DFT results

When eta-TiNi3 (relaxed using the r2SCAN functional) is calculated with LAK + Boltzmann transport with a constant mean free path (remark: the same calculation in r2SCAN missed its lab check), the apparent carrier conc. n_Hall at 295 K (from magnitude of avg. RH) is 0.978 ×10²² cm⁻³ and the μH/λ at 295 K (mean free path λ in nm) is 1.12 cm²/(V s). When a complex of an interstitial H atom and a Zn vacancy in wurtzite zinc monoxide (P63mc, No. 186) (charge +1, spin 1, about Cs symmetry, nucleus: Zn with 4 O at 1.94 to 2.02 Å, 2.02 Å from the atom with the most spin, mean of 2 alike) is calculated with r²SCAN on HSE06 geometries, the CQ(⁶⁷Zn) is 11.9 MHz and the Voronoi spin population of the atom is 0.017 electrons. We ran harmonic transition-state theory on r²SCAN+rVV10//rev-vdW-DF2 on the reaction cyclo[CH(SiH2)CHCHCHCH]* → cyclo[CH(SiH)CHCHCHCH]* + H* on Si-terminated Mo3Si(110) (remark: the same calculation in rev-vdW-DF2 missed its lab check on barriers) and found that its 200 °C forward rate constant, log10(k/s⁻¹) is 10.7, its 300 °C forward rate constant, log10(k/s⁻¹) is 11.5, its 400 °C forward rate constant, log10(k/s⁻¹) is 12.0 and its 300 °C reverse rate constant per site at unit coverages, log10(k/s⁻¹) is 13.1. We ran r²SCAN+rVV10 on a 0°-aligned SnS2-on-ZrS2 heterobilayer in the AbC AbC registry (stacking listed bottom to top, anions in uppercase, layers strained to a common in-plane lattice constant) (remark: not checked against measurements) and found that its vacuum-aligned VBM at Γ (upper-side vacuum) is -6.811 eV, its proportion of the valence-band-edge state localised in layer 1 from the bottom is 99 %, its proportion of the valence-band-edge state localised in layer 2 from the bottom is 1 %, its conduction band minimum at M relative to the top vacuum level is -5.380 eV, its layer 1 character of the conduction-band minimum (bottom layer = 1) is 78 % and its layer 2 character of the conduction-band minimum (bottom layer = 1) is 22 %. When an interstitial He atom in copper (Fm-3m, No. 225) (helium pressure of 1 bar, provided no compound is formed) is calculated with PBEsol on rescaled r²SCAN geometries (remark: not checked against measurements), the log10 of the helium solubility (atoms per host atom) at 100 °C is -62.6, the log10 of the helium solubility (atoms per host atom) at 400 °C is -37.2 and the log10 of the helium solubility (atoms per host atom) at 800 °C is -25.4. When the C_i-H_i defect pair in copper dialuminide (I4/mcm, No. 140) (θ-phase supercell with 96 lattice sites, C–H distance 3.86 Å, 1 shared host neighbour, 5 Al around C and 2 around H) is calculated with PBEsol on rescaled r²SCAN geometries (remark: not checked against measurements), the pair binding energy (positive when binding is favorable) is 0.135 eV. We ran ωB97M-V//ωB97X-D3(BJ) on the reaction SiF2(NH3)⁺(g) → SiF(NH3)(g) + F⁺(g) (remark: not checked against measurements) and found that its D(0 K) is 15.85 eV. When the bound Cl–vacancy pair, with the vacancy on the Rh site, in rhodium aluminide (Pm-3m, No. 221) (Cl adjacent to 8 Al and 5 Rh) is calculated with PBEsol on rescaled r²SCAN geometries (remark: not checked against measurements; the small cell strains the interstitial, raising its energy), the Eb of interstitial Cl to the vacancy (no ZPE, Eb > 0 for attraction) is 4.37 eV and the vacancy trap binding energy for the chlorine interstitial (attraction positive, r2SCAN ZPVE included) is 4.41 eV. We ran HISS on the O-site F dopant in amorphous InGaZnO (In/Ga/Zn = 2/1/1) (at the position of a host O atom formerly bound to In (2.02 Å), In (2.06 Å) and In (2.12 Å)) (remark: a learned potential made the glass; not checked against measurements; one site in one model; the ion has left its site, so it's more like an interstitial near a neutral vacancy) and found that its E_CBM - E(1+/1-) is -0.42 eV. We ran B3LYP-D4/C-PCM on the second transition state in the aqueous oxidation of the Si-H bond of Si(SiH3)3-H (a cluster model of silicon) by HO2⁻ (3 further explicit waters, etchant at 1 mol/L, multistep oxidation; at this point: H-O forms, Si-H breaks, O-O breaks and H transfer) and found that its Si(central)–H(leaving) bond length is 1.613 Å and its imag. freq. (abs. value) is 649 1/cm. We ran scalar-relativistic r²SCAN on an isolated pair of neutral Ta and Re atoms (lowest electronic state found, spin-unrestricted) and found that its ⟨S²⟩ at 0.45 Å is 0.00, its ⟨S²⟩ at 0.5 Å is 2.01, its ⟨S²⟩ at 0.6 Å is 2.00, its ⟨S²⟩ at 0.7 Å is 2.00, its ⟨S²⟩ at 0.8 Å is 0.94 and its ⟨S²⟩ at 0.9 Å is 0.71. When the gas-phase reaction La(hmds)3 → La(hmds)2 + hmds (hmds: bis(trimethylsilyl)amido) is calculated with a collision-limit estimate on PBE0-D3(BJ) (remark: not checked against measurements), the log₁₀ of the upper-bound high-pressure-limit rate coefficient in s⁻¹ at 200 °C is -30.6, the log₁₀ of the upper-bound high-pressure-limit rate coefficient in s⁻¹ at 300 °C is -21.3 and the log₁₀ of the upper-bound high-pressure-limit rate coefficient in s⁻¹ at 400 °C is -14.7. When gaseous Si(SiMe3)Cl2 (name: dichloro(trimethylsilyl)silicon) is calculated with ωB97X-D3(BJ), the Hirshfeld charge at the Si center is 0.16 e, the Hirshfeld charge on the trimethylsilyl ligand is 0.11 e, the Hirshfeld (stockholder) charge of each Cl atom is -0.14 e, the Hirshfeld spin population on the central Si atom is 0.66, the Hirshfeld spin population on the trimethylsilyl ligand is 0.15 and the spin population (Hirshfeld) of each chlorine atom is 0.09. We ran a collision-limit estimate on ωB97M(2)//PBE0-D3(BJ) on the gas-phase reaction BMe(NMe2)2 → BMe(NMe2) + NMe2 (remark: not checked against measurements) and found that its log₁₀ of the upper-bound high-pressure-limit rate coefficient in s⁻¹ at 200 °C is -30.5, its log₁₀ of the upper-bound high-pressure-limit rate coefficient in s⁻¹ at 300 °C is -21.7 and its log₁₀ of the upper-bound high-pressure-limit rate coefficient in s⁻¹ at 400 °C is -15.5. When an adlayer of atomic Co on Si-terminated CoSi2(111) (1.12 nm² cell) is calculated with rev-vdW-DF2 (remark: not checked against measurements; lies above a mixture of thinner and denser layers in rev-vdW-DF2), the average formation energy per adsorbate at a coverage of 10.8 nm⁻², relative to bulk Co is 0.24 eV. When an In atom (bonded to 5 O at 2.04 to 2.28 Å) in a-InGaZnO (In:Ga:Zn = 5:1:6) (undefected host, quenched structure no. 3) is calculated with r²SCAN with semicore states (remark: such values missed their lab check, which had only other elements; a learned potential made the glass), the ¹¹⁵In quadrupolar coupling constant C_Q is -266 MHz.